Ni2AuIn4, (10-11) film, about 7 Å thick (on the ordered crystal's own axes) | WC | vacuum work function: 3.96 eV
TiPtAuCu in I-4m2, (100) surface, 11.7 Å film | r²SCAN+SOC | vacuum work function: 4.94 eV
Ni3Au2CuSn6 (11-20) in P-31m, d_slab = 7.0 Å | HSE | vacuum work function: 4.09 eV
MgWRh2 in P4/mmm, (110) surface, 10.1 Å film | GGA-PBEsol | vacuum work function: 4.47 eV
Pt2Al, (100) film, about 11 Å thick, with Pd for the outermost Pt | HSE | vacuum work function: 4.35 eV
indium monoselenide, (001)-oriented slab, approx. thickness 9 Å, Pb instead of the outermost In | r²SCAN | vacuum work function: 3.23 eV
Sr4IrPd (001) in C2/c, d_slab = 12.8 Å | r²SCAN+SOC | vacuum work function: 2.49 eV
AuNiSb (110) in F-43m, d_slab = 10.6 Å | DFT-LDA | vacuum work function: 5.12 eV